Simulation summary

α-TiY2O5 by r2SCANh -> computed E_g (direct) 5.01 eV, computed band gap including spin-orbit coupling 4.86 eV, volumetric mass density 4.76 g/cm3, energy above the lowest-energy combination of other phases -21 meV/atom
Ba3SnI2 [C2/m] by HSE06 -> computed E_g (direct) 0.55 eV
H2Si2CO3 [P21] by HSE06 -> computed E_g (direct) 7.55 eV, volumetric mass density 2.10 g/cm3, energy above the lowest-energy combination of other phases 36 meV/atom
CaBaSi [Pnma, No. 62] by LAK -> computed E_g (direct) 0.59 eV
SnPb2C12ClF5 [P1, No. 1], without spin polarization by r2SCAN+rVV10 -> computed E_g (direct) 0.21 eV
KAlS2 [C2/c] by HSEsol -> computed E_g (direct) 4.45 eV, volumetric mass density 2.24 g/cm3, energy above the lowest-energy combination of other phases -103 meV/atom
Sc2La2SrO7 [I4/mmm, No. 139] by PBE0 -> computed E_g (direct) 5.84 eV, volumetric mass density 5.55 g/cm3, energy above the lowest-energy combination of other phases 44 meV/atom
GaOF [Pmmn, No. 59] by r2SCAN+rVV10 -> computed E_g (direct) 3.90 eV
NaCrF3 [Pnma] by r2SCAN+U -> computed E_g (direct) 2.32 eV
Mn3SeS2 [Cmcm, No. 63] by HSE06 -> computed E_g (direct) 2.87 eV, volumetric mass density 4.62 g/cm3
CsTcH8 [P2/m] by r2SCAN -> computed E_g (direct) 2.32 eV
AuAgCsSb [P3212, No. 153] by HSE06 -> computed E_g (direct) 2.05 eV, volumetric mass density 5.00 g/cm3
TaAuS3 [Cmcm, No. 63] by HSE06 -> computed E_g (direct) 0.59 eV
BiKF6 [P42/mcm, No. 132] by HSE06 -> computed E_g (direct) 5.36 eV
LuYN2 [P4/mmm] by HSE06 -> computed E_g (direct) 0.99 eV
CuPt-ordered InGaP2 [R3m] by HSEsol -> computed E_g (direct) 1.53 eV, volumetric mass density 4.56 g/cm3, energy above the lowest-energy combination of other phases 39 meV/atom [measured: band gap = 1.8 eV (spontaneously ordered sample, approximate value)]
RuNaRb2Cl6 [P-3m1, No. 164] by r2SCAN+rVV10 -> computed E_g (direct) 0.66 eV
AlMg3AgS5 [Cm, No. 8] by HSE06 -> computed E_g (direct) 2.56 eV, volumetric mass density 3.49 g/cm3
GdCmO3 [P3m1, No. 156] by HSE06 -> computed E_g (direct) 5.00 eV
K2VO2(AsO4) [C2] by r2SCAN -> computed E_g (direct) 3.51 eV
HS2O3Cl3 [P-1] by r2SCAN+D4 -> computed E_g (direct) 2.75 eV
AuKRb2O2 [Pnnm, No. 58] by HSE06 -> computed E_g (direct) 3.14 eV
LaKO2 [P63/mmc, No. 194] by HSE06 -> computed E_g (direct) 5.27 eV
UO2Cl2 [Pnma, No. 62] by HSE06 -> computed E_g (direct) 3.45 eV
AgLuPbS3 [Cmc21, No. 36] by HSE06 -> computed E_g (direct) 2.54 eV
KGaSn2Se6 [P1] by HSE06 -> computed E_g (direct) 2.03 eV
IrReSi2 [P21, No. 4] by HSE06 -> computed E_g (direct) 0.46 eV
Na3Li3Al2F12 [Ia-3d] by HSE06 -> computed E_g (direct) 9.85 eV
FeLiO2 [P-6m2, No. 187] by r2SCAN+U -> computed E_g (direct) 1.96 eV
Al2CdTe4 [I222, No. 23] by r2SCAN+rVV10 -> computed E_g (direct) 1.77 eV
TaAu3S4 [P-43m, No. 215] by HSE06 -> computed E_g (direct) 2.10 eV
CoF3 [Imma, No. 74] by r2SCAN+rVV10 -> computed E_g (direct) 0.92 eV